Calculated properties

With transition-state theory on r²SCAN+rVV10, we obtain for one CH4 molecule in amorphous organosilica (SiCOH) with a quarter of its siloxane linkages replaced by Si-CH2-Si (represented by Si32C16O48H32) (at the bottleneck of one cell, ring of 8 Si, 3 C and 5 O atoms, centered 1.76 Å from the nearest atom of the unperturbed glass, shortest contact H–H 1.90 Å) (remark: not checked against measurements; the glass is a bond-switching model; uncertain by an order of magnitude or more; a real film may be far more permeable) a cell-specific log10 permeability (mol/(m s Pa), dilute gas, T = 25 °C) of -28.9, a cell-specific log10 permeability (mol/(m s Pa), dilute gas, T = 200 °C) of -23.8 and a cell-specific log10 permeability (mol/(m s Pa), dilute gas, T = 400 °C) of -21.1.

Calculations on one CO2 molecule in densified amorphous SiO2 with transition-state theory on rev-vdW-DF2 on r²SCAN+rVV10 geometries (remark: not checked against measurements; the glass is a bond-switching model; uncertain by an order of magnitude or more; a real film may be far more permeable; in some cells a lower path may be missing) yield a decadic logarithm of the gas permeability coefficient in mol/(m s Pa), low-concentration limit, 25 °C, median of 5 model cells of -55.0, a decadic logarithm of the gas permeability coefficient in mol/(m s Pa), low-concentration limit, 200 °C, median of 5 model cells of -40.7, a decadic logarithm of the gas permeability coefficient in mol/(m s Pa), low-concentration limit, 400 °C, median of 5 model cells of -33.4 and a decadic logarithm of the gas permeability coefficient in mol/(m s Pa), low-concentration limit, 900 °C, median of 5 model cells of -25.8.